Calculated properties

| Crystal | Space group | System | Functional | Remark | Result |
|---|---|---|---|---|---|
| In2Al2PAs3 | P-4m2 | - | DFT-r2SCAN | - | θ_D from elastic constants 329.0 K |
| K2Li2TiSe4 | C222, No. 21 | strained +2.25% in shear between [100] and [001] | B3LYP | - | calculated E_g 3.08 eV |
| TaAg2Cu3 | P4mm, No. 99 | - | DFT-PBEsol | - | average DOS within approximately ±0.2 eV of the Fermi level 0.495 states/eV per atom; arithmetic mean of the Voigt and Reuss shear moduli 47.73 GPa; E_VRH 129.9 GPa; C11 203.8 GPa; C12 138.2 GPa; C13 136.2 GPa |
| TiAuAl2 | P4/mmm, No. 123 | - | vdW-DF-cx | - | lowest ω_opt(Γ) (< 0 if imaginary) 131.8 cm^-1 |
| SrPdCuGe2 | I-4m2, No. 119 | at 8 GPa | PET-OMAD-S (machine-learned potential) | without LO-TO splitting | highest phonon wavenumber at q = 0 (without LO–TO splitting) 246 cm^-1 |
| CaGe2Si2 | P63/mmc | - | DFT (LDA) | - | formation enthalpy -0.16 eV atom⁻¹ |
| CsCuS | Cmcm | - | DFT-PBEsol | - | lowest ω_opt(Γ) (< 0 if imaginary) 32.14 cm^-1; one-third of the trace of the high-frequency dielectric tensor 3.800; mean long-wavelength refractive index 1.949 |
| ZnPt2In | Pmm2, No. 25 | ε_biax = +1% in the (010) plane | DFT-PBEsol | - | average DOS within approximately ±0.2 eV of the Fermi level 0.274 states/eV per atom; avg. Fermi velocity v_F 10.24 10⁵ m/s; elastic strain energy 2.394 meV per atom; mean biaxial stress (tension positive) 2.258 GPa |
| SrFe2C2 | I4/mmm, No. 139 | - | HISS | - | calculated E_g 0.00 eV |
| Y3GaSe2 | Immm | -2% biaxial strain in the (001) plane | PET-OMAD-S (machine-learned potential) | - | cell volume per atom 23.1 Å³/atom |
| Ca4PbTe5 | I4/mmm | at 2 GPa | DFT-PBEsol | without LO-TO splitting | highest phonon wavenumber at q = 0 (without LO–TO splitting) 197 cm^-1 |
| Zn6Se5O | Pm | - | PBEsol+D3(BJ) | doubtful: it includes the strain energy of another functional's geometry | formation enthalpy -0.65 eV atom⁻¹ |